Ni₃Ge in P6₃/mmc, ε_[11̄00] = +1.2%, uniaxial
functional: PET-OMat-S (machine-learned potential)
remark: without LO-TO splitting
highest zone-center phonon frequency: 292 cm⁻¹

RuSrBa₂O₆ in I4/m, (001) in-plane biaxial strain of -1%
functional: DFT-PBEsol
remark: not the ground state; without LO-TO splitting
highest zone-center phonon frequency: 736 cm⁻¹

AlBAsSb in Pmm2
functional: DFT-PBEsol
remark: without LO-TO splitting
highest zone-center phonon frequency: 557 cm⁻¹

HgMg₅S₂Se₂Te₂ in P1
functional: DFT-HSE06
remark: without LO-TO splitting
highest zone-center phonon frequency: 339 cm⁻¹